First-principles data

| Compound | Space group | Method | Total magnetization excluding the 4f moments of neodymium [μB per formula unit] |
|---|---|---|---|
| Rb2CeNdSe4 | P2/m | r2SCAN+rVV10 | 0.00 |